{"compound": "C8H6N4OS", "space_group": "P-1", "method": "r2SCAN+rVV10", "mean C Bader volume [Å3]": 9.5, "mean H Bader volume [Å3]": 5.7, "mean O Bader volume [Å3]": 16.5, "mean N Bader volume [Å3]": 16.6, "mean S Bader volume [Å3]": 15.1}
{"compound": "CsBe2Br5", "space_group": "C2", "method": "r2SCAN+rVV10", "mean Cs Bader volume [Å3]": 38.0, "mean Be Bader volume [Å3]": 2.1, "mean Br Bader volume [Å3]": 37.4}
{"compound": "La2CuIn2", "space_group": "C2/m", "method": "DFT (r2SCAN)", "mean La Bader volume [Å3]": 26.2, "mean Cu Bader volume [Å3]": 21.6, "mean In Bader volume [Å3]": 32.1}
{"compound": "Tl2WBr6", "space_group": "I4/m", "method": "r2SCAN+U+rVV10", "mean Tl Bader volume [Å3]": 31.0, "mean W Bader volume [Å3]": 14.3, "mean Br Bader volume [Å3]": 32.9}